First-principles data

With DFT-r2SCAN, we obtain for Ta diffusion along the Σ5 (210)[001] symmetric tilt grain boundary in fcc Cu (remark: this method missed its lab check) a relative energy of substitutional Ta, referenced to the most stable Ta state there of 0.00 eV, an energy difference between the substitutional Ta–vacancy pair on Cu sites and the most stable state of Ta there of 0.02 eV and a ΔE of the Ta interstitial or interstitialcy vs. the most stable Ta configuration there of 0.06 eV.

With DFT-PBEsol, we obtain for Ta diffusion along the Σ5(310)[001] symmetric tilt GB in bcc Mo (remark: the same calculation in r2SCAN missed its lab check) a relative energy of substitutional Ta, referenced to the most stable Ta state there of 0.00 eV, an energy difference between the substitutional Ta–vacancy pair on Mo sites and the most stable state of Ta there of 1.71 eV and a ΔE of the Ta interstitial or interstitialcy vs. the most stable Ta configuration there of 1.94 eV.